## MgNiCr2O8 in #12
MACE-MPA-0 (machine-learned potential) results
atomic volume: 12.5 Å³ per atom